{"formula": "film of TaGe2 on InGaAs2(110)", "xc": "r²SCAN", "interface energy [J/m²]": 1.00}
{"formula": "film of ScP on GaN(0001)", "xc": "r²SCAN", "interface energy [J/m²]": 1.23}
{"formula": "Cu(111) on Sr-ended SrZrO3(101) (orthorhombic perovskite structure)", "xc": "r2SCAN+rVV10", "spacing [Å]": 2.42}
{"formula": "InSe(0001) [P-6m2] on an orthorhombic Ca3SiO(110) substrate", "xc": "r2SCAN+rVV10 with HSE06 band edges", "valence offset (film less substrate) [eV]": -1.09, "conduction offset (film less substrate) [eV]": -0.54}
{"formula": "cubic LaZn(111)/rhombohedral InF3(0001)", "xc": "r2SCAN+rVV10 with HSE06 band edges", "remark": "this method failed a lab check: a barrier's change between two metals on one substrate", "electron barrier [eV]": -0.06, "hole barrier [eV]": 6.50}
{"formula": "film of Ti2Pd on ZnO(000-1)", "xc": "r²SCAN", "interface energy [J/m²]": -3.47}
{"formula": "Sb(0001)/PdCoO2(01−12)", "xc": "r2SCAN+rVV10", "remark": "this method failed its lab check", "work of separation [J/m²]": 0.78, "contact angle [degrees]": 0}
{"formula": "tetragonal SnO(001) on a mullite-type Bi2Al4O9(010) substrate", "xc": "r2SCAN+rVV10 with HSE06 band edges", "valence offset (film less substrate) [eV]": 2.07, "conduction offset (film less substrate) [eV]": -1.54}